DFT results

Q: What does transition-state theory on r2SCAN+rVV10 give for the reaction [C4H11O2Si]* + Ru(tmm)(CO)3 → [C4H11O2Si]Ru(tmm)(CO)2* + CO (Ru(tmm)(CO)3 = tricarbonyl(trimethylenemethane)ruthenium) at a full inhibitor layer of butyltrihydroxysilane (bound by Si(nBu)(OH)3 + H* → SiC4H11O2* + H2O; 2.8 per nm²), less one molecule per cell, on amorphous SiO2 with 4.1 OH/nm² (1.45 nm² periodic slab, gas held at 10 Pa) (remark: not checked against measurements; from a constrained structure, not a true saddle; one patch of a glass that a learned potential made; the slab has a lower form; with estimated vibrations)?
A: The log10(r_net / s⁻¹) per site at 150 °C, competing reactions neglected is -16.2, the log10(r_net / s⁻¹) per site at 250 °C, competing reactions neglected is -13.4 and the log10(r_net / s⁻¹) per site at 350 °C, competing reactions neglected is -11.5.